First-principles data

Crystal	Symmetry	Theory	Colour CIELAB (L*)	Colour CIELAB (a*)	Colour CIELAB (b*)	Colour CIELAB (C*)
InZrSeS	R3m	r2SCAN	68	-8	-1	8
LiRhSn4	I4/mcm, no. 140	r2SCAN	82	1	1	2
Ba2MgAu	P4/mmm, no. 123	r2SCAN	76	-11	0.00	11
Ca2AuAl3	P6_3/mmc, no. 194	r2SCAN	80	-2	0.00	2